Calculated properties

Calculations on a Ga dopant on a Re site (Ga_Re) in cesium hexachlororhenate (Cs2ReCl6) (#225) (1 in 4) with DFT (PBEsol) yield a net magnetic moment of the simulation cell (spin only) of 8 Bohr magnetons and a maximum atom-resolved spin moment of 1.881 Bohr magnetons. With LAK, we obtain for a neutral Ga vacancy in GaAl3O6 (R3) (40-atom cell) a net magnetic moment of the simulation cell (spin only) of 3 Bohr magnetons and a maximum atom-resolved spin moment of 0.579 Bohr magnetons. Calculations on a Si dopant on a Ga site (Si_Ga) (next to 4 As) in Ga2AlPAs2 (#156) (25% Si) with DFT (PBEsol) (remark: doubtful) yield a net magnetic moment of the simulation cell (spin only) of 0.198 Bohr magnetons and a maximum atom-resolved spin moment of 0.027 Bohr magnetons. Calculations on a neutral In-on-Se antisite (In_Se) in β-indium monoselenide (32-atom cell) with DFT (PBE) (remark: doubtful) yield a net magnetic moment of the simulation cell (spin only) of 0.358 Bohr magnetons and a maximum atom-resolved spin moment of 0.029 Bohr magnetons. With DFT (PBE), we obtain for a neutral N vacancy (next to 2 Ge and 1 Si) in Ge3Si3N8 (R3) (28-atom cell) a net magnetic moment of the simulation cell (spin only) of 1 Bohr magnetons and a maximum atom-resolved spin moment of 0.173 Bohr magnetons. Calculations on an In dopant on a Mg site (In_Mg) (site 3 of 4) in Ca2Mg4AsBi3 (#156) (8.33% In) with r2SCAN meta-GGA (remark: doubtful) yield a net magnetic moment of the simulation cell (spin only) of 0.334 Bohr magnetons and a maximum atom-resolved spin moment of 0.056 Bohr magnetons. Calculations on a N dopant on an O site (N_O) (10-fold site) in HZO (HfZrO4) (#115) (12.5% N) with MS2 yield a net magnetic moment of the simulation cell (spin only) of 1 Bohr magnetons and a maximum atom-resolved spin moment of 0.272 Bohr magnetons. Calculations on Bi substituting for Se (site 2 of 4) in Cd2SSe (Pm) (1 in 8) with PBE+D3 (remark: doubtful) yield a net magnetic moment of the simulation cell (spin only) of 0.073 Bohr magnetons and a maximum atom-resolved spin moment of 0.035 Bohr magnetons. Calculations on a Mn dopant on a Li site (Mn_Li) in Na2LiF3 (#164) (1 in 4) with TPSS (remark: doubtful: the moment doesn't fit the electron count, so bands are partly filled on this k-mesh) yield a net magnetic moment of the simulation cell (spin only) of 4.373 Bohr magnetons and a maximum atom-resolved spin moment of 4.145 Bohr magnetons. With DFT (PBE), we obtain for W substituting for Ta in Li2TaNbS6 (Pmc21) (1 in 4) (remark: doubtful) a net magnetic moment of the simulation cell (spin only) of 0.109 Bohr magnetons and a maximum atom-resolved spin moment of 0.034 Bohr magnetons. Calculations on Cu substituting for Mg in H4MgZnO4 (C2/m) (1 in 4) with DFT-LDA yield a net magnetic moment of the simulation cell (spin only) of 1 Bohr magnetons and a maximum atom-resolved spin moment of 0.603 Bohr magnetons. Calculations on an I dopant on a Te site (I_Te) in chromium silicon telluride (CrSiTe3) (#148) (1 in 18) with DFT-LDA (remark: doubtful: the moment doesn't fit the electron count, so bands are partly filled on this k-mesh) yield a net magnetic moment of the simulation cell (spin only) of 17.93 Bohr magnetons and a maximum atom-resolved spin moment of 3.494 Bohr magnetons. Calculations on an O dopant on a F site (O_F) (site 5 of 6) in NaAgF2 (#6) (16.7% O) with DFT (PBE) yield a net magnetic moment of the simulation cell (spin only) of 1 Bohr magnetons and a maximum atom-resolved spin moment of 0.483 Bohr magnetons. With DFT (PBEsol), we obtain for a Sb dopant on a Cd site (Sb_Cd) in CdZnS2 (#156) (25% Sb) (remark: doubtful) a net magnetic moment of the simulation cell (spin only) of 0.290 Bohr magnetons and a maximum atom-resolved spin moment of 0.068 Bohr magnetons. Calculations on an Al dopant on a Mg site (Al_Mg) in zincblende magnesium selenide (12.5% Al) with DFT-LDA (remark: doubtful) yield a net magnetic moment of the simulation cell (spin only) of 0.000 Bohr magnetons and a maximum atom-resolved spin moment of 0.000 Bohr magnetons. Calculations on a neutral vacant P site (Va_P) (next to 3 Al and 1 Ga) in GaAl4P5 (#44) (30-atom cell) with r2SCAN meta-GGA yield a net magnetic moment of the simulation cell (spin only) of 1 Bohr magnetons and a maximum atom-resolved spin moment of 0.090 Bohr magnetons.